First-principles data

r²SCAN+rVV10 predicts that Pt (100)/Y3Ge5 (010), coincidence cell 3 has a work of separation of 3.99 J/m², a shortest distance across of 2.40 Å and a contact potential of 1.80 eV.
r²SCAN+rVV10 with HSE06 band edges gives P4/mmm FePt(101) on Fm-3m CaTe(100) (remark: this method failed a lab check: a barrier's change between two metals on one substrate) an electron barrier of 0.875 eV and a hole barrier of 1.15 eV.
a dielectric-dependent hybrid + SOC gives the KTa0.25Sb0.75O3/KTaO3 heterojunction (substrate: KTa0.25Sb0.75O3(001)) a hole barrier from the first layer into the second of -0.275 eV, a calculated first layer's gap of 3.13 eV and a calculated second layer's gap of 3.79 eV.
r²SCAN+rVV10 predicts that I-4 ZnIn2Se4(100) on Fd-3m MgAl2O4(100) has a shortest distance across of 1.89 Å.